First-principles data

Calculations on a substitutional rhodium impurity at the silicon site (Rh_Si) in CsCl-type RuSi (Pm-3m, cubic) (substituted fraction x = 1/16) with PBEsol yield a mean density of states in a window of roughly ±0.4 eV centred on EF of 0.255 states/eV per atom.
Calculations on a substitutional zinc impurity at the aluminum site (Zn_Al) (site 1 of 3) in Al9Mg5 (R-3m, rhombohedral) (substituted fraction x = 1/36) with HSE06 yield a mean density of states in a window of roughly ±0.4 eV centred on EF of 0.363 states/eV per atom.
Calculations on a neutral Sn vacancy (site 2 of 3) in InAuNiSn (P3m1) (36-atom cell) with r2SCAN yield a mean density of states in a window of roughly ±0.4 eV centred on EF of 0.420 states/eV per atom.
Calculations on the neutral platinum vacancy (V_Pt) (site 2 of 5) in In3Pt12Mo (P4/mmm, tetragonal) (32-atom simulation cell) with PBEsol yield a mean density of states in a window of roughly ±0.4 eV centred on EF of 0.632 states/eV per atom.
Calculations on Pb substituting for Ni in Ni (Fm-3m) (1 in 27) with LDA yield a mean density of states in a window of roughly ±0.4 eV centred on EF of 1.618 states/eV per atom, a spin polarisation near the Fermi level of -52.13 % and a largest on-site spin moment of 0.616 μ_B.
With HSE06, we obtain for a neutral native bismuth interstitial (Bi_i) in BiCoLa2Ca (P4/mmm, tetragonal) (30-atom simulation cell) a mean density of states in a window of roughly ±0.4 eV centred on EF of 0.497 states/eV per atom.
With PBEsol, we obtain for a substitutional tin impurity at the selenium site (Sn_Se) (next to 2 Cu and 2 Ge) in orthorhombic Cu2GeSe3 (Imm2, orthorhombic) (substituted fraction x = 1/15) (remark: doubtful: it relaxed to a cell whose proportions differ from the given one's by over 8%) a mean density of states in a window of roughly ±0.4 eV centred on EF of 0.243 states/eV per atom.
With WC, we obtain for a substitutional aluminum impurity at the cobalt site (Al_Co) in Ga4CoCa (P2_1/m, monoclinic) (substituted fraction x = 1/4) a mean density of states in a window of roughly ±0.4 eV centred on EF of 0.424 states/eV per atom.